crystal  case  functional  remark  result
silanol-terminated SiO₂(101) in the α-cristobalite structure, αOH = 4.9 OH/nm² (single silanols only)  reaction O-MoCl4* + SiH4 → O-MoHCl3* + SiH3Cl (ligand swap with a co-reactant; following O-H* + MoCl5 → O-MoCl4* + HCl; the grafted Mo is bonded to one O of the surface), 1.63 nm² surface cell  RPBE//r2SCAN+rVV10  not checked against measurements  transition-state energy relative to the adsorbed state 0.75 eV; transition-state energy relative to the separated reactants 1.01 eV; Ea,rev (from adsorbed products) 0.70 eV; overall barrier height, largest energy difference between any state and a later, higher one, counting desorption 1.01 eV
Si(100)-(2×1) surface with every surface dimer terminated by one H per atom  etch step (*Ge)2(*GeH)SiH + HCl(g) → (*Ge)(*GeH)SiHCl + *GeH (HCl breaking the Si-Ge back bond; Ge in place of three of the site's Si neighbours), 1.18 nm² surface cell  r2SCAN+rVV10  this method missed its lab check on barriers; a lower path may exist; other bonds change too  ΔE‡ relative to the adsorbed state 1.35 eV; transition-state energy relative to the separated reactants 1.18 eV; overall barrier (largest rise from any state to a later one) 1.35 eV